Calculated properties

With HSE06, we obtain for Sn$_3$Pb (space group I$\bar{4}$2d) an atomic volume of 28.6 Å³/atom.